Simulation summary

| formula | space group | theory | K_0 [GPa] |
|---|---|---|---|
| InZrN₂ | Fd3̄m, No. 227 | MACE-MPA-0 (machine-learned potential) | 120 |